Computed values

Ti<sub>3</sub>Mo<sub>2</sub>Al in P4/mmm | hybrid DFT (HSE06) | volume 15.9 Å³/atom